Formula	Symmetry	Case	Functional	Remark	Result	experiment
Mo3Nb3Pt2	R32	-	DFT-PBEsol	-	elastic stiffness coefficient c44 126.2 GPa; ν_VRH 0.327; polycrystalline longitudinal elastic wave velocity v_l 5.554 km s⁻¹; speed of sound (shear waves, polycrystal) 2.814 km s⁻¹; Debye temperature from elastic wave velocities 372.2 K	-
RuCuGa2	Fm-3m	-	DFT (LDA)	-	N(E) within ~0.2 eV of E_F 0.463 states/eV per atom; average Fermi velocity 6.453 10⁵ m/s; G_H 24.93 GPa; Hill Young's modulus E_H 71.65 GPa; elastic stiffness coefficient c11 190.7 GPa; elastic stiffness coefficient c12 188.7 GPa	-
Ba2VO4	I4/mmm	+3% biaxial strain in the (100) plane	PBEsol+DMFT	-	max. long-lived d moment (PM state) 0.957 μB; largest instantaneous d-electron local moment 1.563 μB	-
cadmium titanate (CdTiO3)	R3c	in the MgTiO3 lattice	DFT-r2SCAN	-	average nearest-neighbor distance 1.900 angstrom; ⟨d⟩ from the Cd site to its 6 NNs 2.288 angstrom	-
Hf4ZnC2S	P-6m2	-	HISS	-	N(E) within ~0.2 eV of E_F 0.315 states/eV per atom	-
silver aluminate (AgAlO2)	P63/mmc	+1.12% [11-20]/[0001] shear strain	DFT-HSE06	-	calculated direct gap E_g,dir 4.145 eV	-
rock salt gallium nitride	-	(110) plane strained biaxially by +3%	DFT-r2SCAN	doubtful: two programs disagree under PBEsol	lowest zone-centre optic mode frequency (negative when imaginary) -25.90 cm-1	-
Ga2AlB3N2P4	Cm	-	DFT-PBEsol	without LO-TO splitting	maximum zone-center phonon frequency (no LO-TO splitting) 919 cm-1	-
K3RbMg4Bi4	I4mm	-	DFT-HSE06	-	mass density 4.570 g/cm^3; average nearest-neighbor distance 3.227 angstrom; a 6.953 angstrom; lattice parameter c 17.08 angstrom; mean interatomic distance between rubidium and its 9 nearest neighbouring atoms 3.816 angstrom; mean interatomic distance between potassium and its 9 nearest neighbouring atoms 3.774 angstrom	-
CuAsS2	Pnma	-	DFT-r2SCAN	-	formation energy from the elements -0.24 eV/atom	-
Pt2SnSiS2	P21	-	PET-MAD-S 1.6 (machine-learned potential)	-	G_H 75.15 GPa; Hill Young's modulus E_H 188.6 GPa; highest Γ-point phonon frequency of the simulation cell 378.7 cm-1; energy of mixing ΔE_mix (reference states: PtSiS and PtSnS, both in space group Pca21) 46.24 meV/atom; ν_VRH 0.255; polycrystalline longitudinal elastic wave velocity v_l 4.971 km s⁻¹	-
Ba8SiGe3O16	Pm	-	DFT-HSE06	-	calculated energy gap 5.90 eV	-
chalcostibite CuSbS2	Pnma	-1.6% uniaxial strain along [010]	DFT-PBEsol	-	ΔE vs. the undeformed cell 1.388 meV/atom; uniaxial normal stress (compression negative) -1.396 GPa	-
Rb2ZnSe2	Ibam	-	DFT-r2SCAN	-	highest Γ-point phonon frequency of the simulation cell 216.7 cm-1	-
K2Mg2SbP	P21/m	2 + 2 superlattice	PET-OMAD-S (machine-learned potential)	-	K_0 25 GPa	-
Heusler TaCo2Al	-	-	BLYP	-	magnetic moment 0.50 μB per atom	saturation moment per atom = 0.375 μB (L2_1)
VZnAl2	I-4m2	-	DFT-HSE06	-	Debye temperature from elastic wave velocities 550.5 K	-
TiMo2SnS8	P2/m	-	DFT (LDA)	-	N(E) within ~0.4 eV of E_F 0.630 states/eV per atom; largest local magnetic moment (spin contribution) 0.000 μB	-
Ga2SSe2	Imm2	-	DFT-HSE06	-	calculated direct gap E_g,dir 2.482 eV	-
ordered Sn0.4Si0.1Ge0.5	Imm2	-	DFT-PBEsol	-	N(E) within ~0.2 eV of E_F 0.091 states/eV per atom	-
TiW2	I4/mmm	-	DFT-PBEsol	-	formation energy from the elements -0.06 eV/atom	-
Sr2H2BrI	P4mm	-	DFT-r2SCAN	-	hole effective mass (harmonic mean over directions) 0.700 m_e	-
VRuCo2	P4/mmm	-	DFT-HSE06	without LO-TO splitting	maximum zone-center phonon frequency (no LO-TO splitting) 271 cm-1	-
Pd5Al3	Cmmm	-	PBEsol+DMFT	-	max. long-lived d moment (PM state) 0.015 μB; largest instantaneous d-electron local moment 0.690 μB; m*/m_band 1.019	-
half-Heusler ZrNiGe	F-43m	-	SG4	-	hole effective mass (harmonic mean over directions) 0.597 m_e; G_H 86.84 GPa; Hill Young's modulus E_H 219.0 GPa; elastic stiffness coefficient c11 270.7 GPa; elastic stiffness coefficient c12 93.63 GPa	-
NbPdGa	Fmm2	-	HISS	-	atomic volume 15.3 A^3/atom	-
ordered TlOCl0.5I0.5	Pmm2	(001) plane strained biaxially by +2.4%	PBEsol+D3	-	calculated energy gap 0.00 eV	-
Ti2MoPd	P4/mmm	-	LAK	-	formation energy from the elements -0.36 eV/atom	-
L21 ScCu2In	-	(001) plane strained biaxially by -2%	CHGNet 0.3.0 (machine-learned potential)	-	ΔE vs. the undeformed cell 0.479 meV/atom; mean in-plane stress σ_∥ (positive = tensile) -0.290 GPa	-
kesterite Cu2ZnGeTe4	-	-	DFT-HSE06	-	calculated direct gap E_g,dir 0.842 eV	-
HfNb2C2	Immm	-	DFT-HSE06	-	formation energy from the elements -0.81 eV/atom	-
Mg2MoO5	Cmcm	-	DFT-PBEsol	-	atomic volume 11.9 A^3/atom	-